Computed values

crystal; space group; functional; result
Co6Mg2Y2Ca2KSi6; I4/mmm, tetragonal; r²SCAN+rVV10; "ρ_calc 4.05 g cm⁻³; energy above the convex hull of competing phases 47 meV per atom; cohesive energy of the solid 4.55 eV/atom; Fermi-level density of states 0.47 per eV per atom"
Ge2Te5; R-3m, rhombohedral; r²SCAN+rVV10; "ρ_calc 6.57 g cm⁻³; energy above the convex hull of competing phases 59 meV per atom; cohesive energy of the solid 2.93 eV/atom; Fermi-level density of states 0.12 per eV per atom"
Lu2NiSb2; I-42d; r²SCAN+rVV10; "ρ_calc 9.36 g cm⁻³; energy above the convex hull of competing phases 34 meV per atom; cohesive energy of the solid 4.97 eV/atom; Fermi-level density of states 0.15 per eV per atom"
Sm(HSeO3)(SeO3)·2H2O; P212121; r²SCAN+rVV10; "ρ_calc 3.88 g cm⁻³; energy above the convex hull of competing phases 6 meV per atom"
Sn4Cu6Si6P12S; I-43m, cubic; r²SCAN+rVV10; "ρ_calc 4.43 g cm⁻³; cohesive energy of the solid 4.11 eV/atom"
Al17Ga18Ge2As35; P1, triclinic; DFT (r2SCAN); "ρ_calc 4.52 g cm⁻³; energy above the convex hull of competing phases 18 meV per atom; cohesive energy of the solid 3.57 eV/atom"
Ta4Hf3ScBa8O24; Pm-3m, cubic; DFT (r2SCAN); "ρ_calc 8.21 g cm⁻³; energy above the convex hull of competing phases 25 meV per atom; cohesive energy of the solid 6.90 eV/atom; Fermi-level density of states 0.21 per eV per atom"
Co3GeAs2; P-62m, hexagonal; DFT (r2SCAN); "ρ_calc 7.95 g cm⁻³; energy above the convex hull of competing phases 206 meV per atom; cohesive energy of the solid 3.95 eV/atom; Fermi-level density of states 0.49 per eV per atom"